{"compound": "VW3", "space_group": "Immm", "method": "PET-OMAD-S (machine-learned potential)", "elastic constant C44 [GPa]": 97.38, "Poisson's ratio (Hill average)": 0.334, "longitudinal speed of sound in a polycrystal [km/s]": 4.894, "transverse speed of sound in a polycrystal [km/s]": 2.443, "elastic Debye temperature [K]": 330.6}
{"compound": "Si4VW", "space_group": "P4/mmm", "method": "PET-MAD-S 1.6 (machine-learned potential)", "elastic constant C44 [GPa]": 224.1, "Poisson's ratio (Hill average)": 0.152, "longitudinal speed of sound in a polycrystal [km/s]": 7.659, "transverse speed of sound in a polycrystal [km/s]": 4.904, "elastic Debye temperature [K]": 685.1}
{"compound": "Al2Co3Si", "space_group": "P4/mmm", "method": "MACE-MPA-0 (machine-learned potential)", "elastic constant C44 [GPa]": 138.4, "Poisson's ratio (Hill average)": 0.284, "longitudinal speed of sound in a polycrystal [km/s]": 7.295, "transverse speed of sound in a polycrystal [km/s]": 4.004, "elastic Debye temperature [K]": 594.3}
{"compound": "Co3Cu5Ni2", "space_group": "P3m1", "method": "EAM (force field)", "elastic constant C44 [GPa]": 44.55, "Poisson's ratio (Hill average)": 0.320}